[SevenNet-0 (machine-learned potential)] tetragonal Cu1 Rh2 Zn1 in I-4m2: ΔH_f = -0.14 eV atom⁻¹
[r2SCAN+D3(BJ)-ATM] K2YBiS4 in P2/m (remark: doubtful: it includes the strain energy of another functional's geometry): ΔH_f = -1.65 eV atom⁻¹
[SOGGA] tetragonal Al3 Au1 La1 in I4mm: ΔH_f = -0.64 eV atom⁻¹
[PET-OMat-S (machine-learned potential)] Ti6Mn3TlIn2 in Cmmm: ΔH_f = -0.20 eV atom⁻¹
[DFT-r2SCAN] tetragonal Al1 Cu1 Pt2 in P4/mmm: ΔH_f = -0.75 eV atom⁻¹
[DFT-HSE06] orthorhombic C2 Rh1 Y1 in Amm2: ΔH_f = -0.50 eV atom⁻¹
[BLYP] rhombohedral C1 Ga1 Ti2 in R3m: ΔH_f = -0.75 eV atom⁻¹
[DFT-HSE06] Mg2GeTe4 in I-42m: ΔH_f = -0.59 eV atom⁻¹
[DFT-r2SCAN] tetragonal F1 H2 K2 Rb1 in I4/mmm: ΔH_f = -1.15 eV atom⁻¹
[rev-vdW-DF2] orthorhombic As4 Ca2 Cs1 Rb3 Sr2 in Fmm2: ΔH_f = -0.84 eV atom⁻¹
[DFT-PBEsol] rhombohedral F6 Rb1 Sb1 in R-3: ΔH_f = -2.56 eV atom⁻¹
[r2SCAN+D3(BJ)] monoclinic Hf1 In4 O8 in C2/m: ΔH_f = -2.22 eV atom⁻¹
[r2SCAN+D3(BJ)] rhombohedral H1 Ta1 Te2 in R3m: ΔH_f = -0.47 eV atom⁻¹
[DFT-r2SCAN] HfCrC in P3m1: ΔH_f = -0.30 eV atom⁻¹
[r2SCAN+D3(BJ)] KHI2 in I4/mcm: ΔH_f = -1.05 eV atom⁻¹
[MS-PBEl] Cu2Sn in P-3m1 (remark: doubtful: the cell isn't fully relaxed): ΔH_f = 0.13 eV atom⁻¹